DFT results

VBr2Cl (space group Cmcm); r²SCAN+U+rVV10; V/N: 26.9 Å³ per atom
NaTl2UI8 (space group P2/m); r²SCAN+U; U–I nearest-neighbor distance: 2.93 angstrom; Na–I nearest-neighbor distance: 3.14 angstrom; Tl–I nearest-neighbor distance: 3.24 angstrom
C8H6ClNO3 (space group P43); r²SCAN+rVV10; per-atom electron population of the occupied C(2p) states: 2.5; mean energy of the filled carbon 2p states measured from the valence band edge: -4.89 eV; per-atom electron population of the occupied H(1s) states: 0.6; mean energy of the filled hydrogen 1s states measured from the valence band edge: -5.46 eV; per-atom electron population of the occupied O(2p) states: 4.6; mean energy of the filled oxygen 2p states measured from the valence band edge: -3.73 eV
FeNi9Sn2 (space group P4/mmm); DFT-r2SCAN; Fe-site μ_spin magnitude (incl. SOC): 3.23 μ_B; spin contribution to the total magnetic moment with SOC: 6.15 μB per formula unit
Ga2Se2S (space group Imm2); r²SCAN+rVV10; Ga–S nearest-neighbor distance: 2.21 angstrom; Ga–Se nearest-neighbor distance: 2.43 angstrom
La2C2Bi (space group C2/c); DFT-r2SCAN; V/N: 25.0 Å³ per atom
LaScAu4Zn2 (space group R-3m); DFT-r2SCAN; ratio of absorption cross-section to particle volume for a small sphere suspended in water at wavelengths of 400 to 700 nm: 25 μm²/μm³; ratio of absorption cross-section to particle volume for a small sphere suspended in water at wavelengths of 700 to 1350 nm: 3.9 μm²/μm³
ZnTa2O6 (space group C2/m); r²SCAN shifted to the HSE06 gap; refractive index at 589 nm for light polarized along b: 2.00; n at 589 nm along the indicatrix axis 11° from the crystallographic c axis: 2.00; 589 nm refractive index along an indicatrix axis inclined at 35° to a: 2.18
ThZn2 (space group P6/mmm); DFT-r2SCAN; compression modulus: 80 GPa
La2Ni3PtSi4 (space group P-4m2); DFT-r2SCAN; interband ε2 at 3 eV: 11; interband ε2 at 5 eV: 10
SrSbF5 (space group Pbcm); DFT-r2SCAN; abs(CQ) for Sb: 417 MHz; highest Sb NQR frequency: 124 MHz
La3Pd4Cu2 (space group C2/m); DFT-r2SCAN; Drude plasma energy ħΩ_p: 3.37 eV; vF,rms: 5.05 ×10⁵ m/s; product of resistivity and mean free path: 23.0 ×10⁻¹⁶ Ω m²; minimum plasma frequency: 2.82 eV; Drude plasma energy (maximum over directions): 3.63 eV; resistivity × MFP along the best axis: 19.5 ×10⁻¹⁶ Ω m²
Rb8Au5Cl (space group I-4); DFT-r2SCAN; ΔHf: -0.52 eV per atom
CoPaON (space group P4/mmm); DFT-r2SCAN; V/N: 12.8 Å³ per atom
SrPt2CuAl (space group I-4m2); DFT-r2SCAN; interband ε2 at 3 eV: 11; interband ε2 at 5 eV: 5.0
Au2GeTe (space group R-3m); DFT-r2SCAN; average Bader charge of Au: -0.36 e; average Bader charge of Ge: 0.54 e; average Bader charge of Te: 0.17 e
AcNiIrO6 (space group P312); r²SCAN+U shifted to the HSE06 gap; calculated onset–gap separation (E_onset − E_gap): 0.04 eV; photon energy hν at the 10 per micron onset of direct absorption: 1.89 eV; absorption coefficient at 589 nm from direct transitions: 25 per μm; limiting efficiency of a 0.5-micrometre-thick solar cell based on the direct absorption spectrum: 27.7 %
RaRuCl6 (space group C2/c); DFT-HSE06; calculated direct band gap: 1.95 eV
La2Mn3IrSi4 (space group P-4m2); DFT-r2SCAN; magnetic moment on the iridium atom: 0.10 μ_B
Ca2LaZn2Ge2 (space group R-3m); r²SCAN+rVV10; ρ × λ (worst axis): 40.9 ×10⁻¹⁶ Ω m²
Nb5VRu2 (space group I4/mmm); DFT-r2SCAN; elastic constant C11: 392 GPa; elastic constant C12: 129 GPa; elastic constant C13: 135 GPa; elastic constant C33: 388 GPa; elastic constant C44: 61.9 GPa; elastic constant C66: 56.6 GPa
BaCuSbTe3 (space group P21/m); DFT-HSE06; calculated band-gap energy: 1.05 eV
CaLaPuO6 (space group P-31c); DFT-HSE06; calculated direct band gap: 3.23 eV
C6H5AsN2S2 (space group P-1); r²SCAN+rVV10; per-atom electron population of the occupied As(4p) states: 2.5; mean energy of the filled arsenic 4p states measured from the valence band edge: -3.54 eV; per-atom electron population of the occupied N(2p) states: 3.7; mean energy of the filled nitrogen 2p states measured from the valence band edge: -4.10 eV; per-atom electron population of the occupied S(3p) states: 3.4; mean energy of the filled sulfur 3p states measured from the valence band edge: -4.20 eV